Crystal  System  Theory  Remark  Segregation energy from a substitutional site in bulk Cu (negative if bound) [eV]
Ar at the Σ3 (111)[1-10] symmetric tilt grain boundary in fcc Cu  substituting for Cu 2.1 Å from the boundary plane, one solute atom per 0.66 nm²  DFT-r2SCAN  this method missed its lab check  0.05